DFT results

Q: What does RPBE on rescaled r2SCAN geometries give for the V_W–P complex in WSi₂ (tungsten disilicide) [I4/mmm] (remark: not checked against measurements)?
A: The log10 of the vacancies per host atom needed to trap half of the P (100 °C) is -59.9, the log10 of the vacancies per host atom needed to trap half of the P (400 °C) is -33.6 and the log10 of the vacancies per host atom needed to trap half of the P (800 °C) is -21.4.

Task: estimate the r2SCAN with a full core hole result for an O atom (neighbours Zn at 2.00 Å (which has 4 O), Zn at 2.01 Å (4 O), Zn at 2.05 Å (4 O), Zn at 2.06 Å (4 O); 2.86 Å from the defect) at an O vacancy (charge +2; the missing O was bonded to 1 Ga and 3 Zn; nearest metals Zn at 2.2 Å, Zn at 2.4 Å, Zn at 2.8 Å, Ga at 2.9 Å and Ga at 3.1 Å) in non-crystalline Ga-Zn oxide of metal composition Ga:Zn = 1:5 (remark: such values missed their lab check; a learned potential made the glass; includes a lasting rearrangement of the glass).
Answer: shift of the onset of the O K-edge absorption (relative to the same atom without the defect) 0.11 eV and shift of the centroid of the O K-edge absorption (relative to the same atom without the defect) -0.15 eV

Q: What does HSE06 at r2SCAN's lattice give for Mg on Si's site next to a vacancy of C in 4H-SiC [P63mc] (4H polytype, charge 0, Cs symmetry)?
A: The mean distance from Mg to 3 C neighbours (for the defect's Mg) is 2.087 Å.

Q: What does r2SCAN+rVV10 give for MoS₂ (molybdenum disulfide) [P6₃/mmc] (2H, uniaxial tensile stress along [101̄0])?
A: The transverse strain (perpendicular to the load and to [-12-10], at 1% tensile strain) is -0.1 %, the transverse strain (perpendicular to the load and to [-12-10], at 2.5% tensile strain) is -0.4 %, the transverse strain (perpendicular to the load and to [-12-10], at 5% tensile strain) is -0.9 %, the transverse strain (perpendicular to the load and to [-12-10], at 7.5% tensile strain) is -1.4 %, the transverse strain (perpendicular to the load and to [-12-10], at 10% tensile strain) is -1.8 % and the transverse strain (perpendicular to the load and to [-12-10], at 12.5% tensile strain) is -2.1 %.

Q: What does HSE06 on r2SCAN geometries give for a Zn atom (neighbours O at 1.90, 1.99 and 2.00 Å; H at 1.68 Å; nearest metal Zn at 2.56 Å; 1.68 Å from the defect) at interstitial H (charge -1; as H on metal; nearest metals Zn at 1.7 Å, Zn at 1.7 Å, Zn at 2.6 Å, Ga at 2.7 Å and Zn at 2.7 Å) in non-crystalline Ga-Zn oxide of metal composition Ga:Zn = 1:2 (remark: such values missed their lab check; a learned potential made the glass; usually not the lowest form at this charge; the sign means little, as η is near 1)?
A: The quadrupole coupling C_Q of ⁶⁷Zn is 18.9 MHz and the field-gradient asymmetry η is 0.93.

Q: What does PBEsol on r2SCAN geometries give for vacancy-mediated Rh diffusion in TaN (tantalum nitride) [P6̄m2] (substitutional on the Ta site, paired with V_Ta) (remark: the same calculation in r2SCAN missed its lab check)?
A: The activation energy of diffusion at a fixed vacancy concentration is 2.82 eV.

Task: estimate the HSE06 hybrid DFT result for a Gd atom occupying a Bi lattice site (Gd_Bi) in paraguanajuatite (bismuth selenide).
Answer: distance from the Gd atom to its nearest neighbour, Se (charge 0) 2.88 Å and displacement of the Gd atom from the lattice site (charge 0) 0.12 Å

Q: What does r2SCAN on r2SCAN+rVV10 geometries give for intact adsorbed Hf(NEtMe)4 on clean MgO(100) slab (θ = 0.71 nm⁻²)?
A: The shift of the vacuum level by the adsorbate (relative to the adsorbate-free surface) is -0.04 eV.

Task: estimate the DD-RSH-CAM result for a N interstitial defect (Nᵢ) in Zn₄SeS₃ [P4̄3m] (ordered phase of the alloy).
Answer: distance from the N atom to its nearest neighbour, S (charge +1) 1.55 Å, distance from the N atom to its nearest neighbour, S (charge 0) 1.65 Å, distance from the N atom to its nearest neighbour, S (charge -1) 1.66 Å and distance from the N atom to its nearest neighbour, Zn (charge -3) 1.91 Å

Q: What does r2SCAN+rVV10 give for the reaction O-H* + Si(OEt)4 + H2O → O-Si(OEt)3* + EtOH + H2O (first ligand exchange) on α-cristobalite SiO2(101) with 4.9 single silanols per nm² (1.63 nm² cell)?
A: The H-O distance at the transition state (a bond that the reaction forms, shorter of two) is 1.12 Å, the H-O distance at the transition state (a bond that the reaction forms, longer of two) is 1.24 Å, the Si-O distance at the transition state (a bond that the reaction forms) is 1.91 Å, the O-H distance at the transition state (a bond that the reaction breaks, shorter of two) is 1.17 Å, the O-H distance at the transition state (a bond that the reaction breaks, longer of two) is 1.33 Å and the Si-O distance at the transition state (a bond that the reaction breaks) is 1.75 Å.

Q: What does rev-vdW-DF2//r2SCAN+rVV10 give for CF2 adsorbed on AlN(10-10), with one F on each top Al and one H on each top N (coverage 1.08 per nm², reacted: CF3 (with F from the surface, on Al)) (remark: not checked against measurements; other products may be lower)?
A: The reactive adsorption energy from the gas (negative if exothermic) is -0.41 eV.

Q: What does HSE06 hybrid DFT give for Sc substituting for Hf near the a-HfO₂/a-SiO₂ interface (7-coordinated site (all O) in amorphous HfO₂, 0.0 Å away from interface 2) (remark: one site in one model; a metastable level; the glass itself may hold the carrier; involves a charge at which the stack's own anions bond to each other; this method missed its lab check; includes rebonding)?
A: The vertical level above valence band of amorphous HfO2 (charge +1 to 0) is 5.43 eV, the relaxation energy after the vertical transition (charge +1 to 0) is 4.57 eV and the mass-weighted displacement ΔQ between the charge states (+1/0) is 5.9 amu^½ Å.

Task: estimate the HSE06 hybrid DFT result for F on the O sublattice in amorphous HfO₂/amorphous SiO₂ between TiN(001) electrodes with 1.7 excess O per square nanometre (7.5 Å from the electrode's outer plane at interface 1 (with the amorphous HfO2), in the amorphous HfO2, at a site bonded to 3 Hf, 8.6×10¹³ per cm²) (remark: one site in one model).
Answer: charge state at the electrode's Fermi level 1 e, number of Bader electrons that the electrode gains from the defect 0.44, length of the F atom's shortest bond, to Hf 2.110 Å and Bader charge of the F atom -0.82 e

Task: estimate the HSE06 ΔSCF on r2SCAN+rVV10 geometries result for a surface Ga atom (bonded to 3 O, and to Cl of the adsorbate; 0.2 Å below the adsorbate-free surface's top heavy atom; one of 2 alike) beside reacted AlCl3 (split into AlCl2 (on Ga and O) and Cl (on Ga)) on bare β-Ga2O3(010) (coverage 0.73 per nm²) (remark: its lab check passed, but had no case like this; the surface is metastable, as it has a lower form; its calibration, in a metal, may not carry over; other products may be lower).
Answer: core-level Ga 2p3/2 binding energy (from the vacuum level of the adsorbate-free surface, calibrated to one measured line) 1123.33 eV

Task: estimate the DD-r2SCAN result for a H interstitial defect adjacent to a P atom occupying a Te lattice site (Hᵢ–P_Te) in zincblende cadmium telluride [F4̄3m] (most stable configuration of each charge state) (remark: not checked against measurements).
Answer: relaxation volume (charge 0) -4.1 Å³, slope of the formation energy with tensile biaxial strain in the (001) plane (charge 0) 7 meV/%, slope of the formation energy with tensile strain under uniaxial stress along [110] (charge 0, minimum over orientations) 0 meV/% and slope of the formation energy with tensile strain under uniaxial stress along [110] (charge 0, maximum over orientations) 7 meV/%

Q: What does r2SCAN on HSE06 geometries give for a Si atom occupying an Al lattice site adjacent to a Cl atom occupying an O lattice site (Si_Al–Cl_O) in alpha-alumina [R3̄c] (charge -1, spin 1/2, about C1 symmetry, nucleus: O with 1 Si at 1.87 Å and 3 Al at 1.88 to 1.95 Å, 1.87 Å from the atom with the most spin) (remark: in a test radical the isotropic part was over 25% off the all-electron value)?
A: The isotropic ¹⁷O hyperfine coupling a is -30.2 MHz and the axial ¹⁷O hyperfine coupling b (A∥ = a + 2b) is -6.50 MHz.